r2SCAN run on Si2CN4 [Pc], Ni dopant on a Si site, sublattice concentration 1/8 finished: substitution energy = 6.5 eV
PET-OMat-S (machine-learned potential) run on HfW3C4 [P-1], Zr substituting for W (site 2 of 2), 1 in 12 finished: substitution energy = -2.9 eV
PBEsol run on KNa2PO3S [Cm], Sb substituting for S, 1 in 4 finished: substitution energy = 3.7 eV
PBEsol run on beta-W-type Nb3In, Mn dopant on an In site, sublattice concentration 1/8 (remark: doubtful) finished: substitution energy = -0.1 eV
mBEEF run on MgGeP2 [I-42d], Cu dopant on a Mg site, sublattice concentration 1/10 (remark: doubtful: it includes the strain energy of another functional's geometry) finished: substitution energy = 2.0 eV
LDA run on CsCl-type VRu, Pb dopant on a Ru site, sublattice concentration 1/16 (remark: doubtful: it includes the strain energy of another functional's geometry) finished: substitution energy = 2.8 eV
BEEF-vdW run on Zr5AlC2 [P-6m2], Sn dopant on an Al site, sublattice concentration 1/4 finished: substitution energy = -0.7 eV
AM05 run on TaVW4Mo2 [P-4m2], Zr substituting for Ta, 1 in 4 (remark: doubtful: it includes the strain energy of another functional's geometry) finished: substitution energy = 0.7 eV
PET-OMat-S (machine-learned potential) run on beta-GaN, Cd dopant on a Ga site, sublattice concentration 1/16 finished: substitution energy = 3.2 eV
r2SCAN run on Rb2NbCl6 [Fm-3m], Ta dopant on a Nb site, sublattice concentration 1/4 finished: substitution energy = -0.1 eV
HSE06 run on 211 MAX phase Ta2AlC, As dopant on an Al site, sublattice concentration 1/8 (remark: doubtful) finished: substitution energy = 1.1 eV
PET-OMAD-S (machine-learned potential) run on Co4InSe8 [I-4m2], S dopant on a Se site (3-fold site), sublattice concentration 1/16 finished: substitution energy = -0.2 eV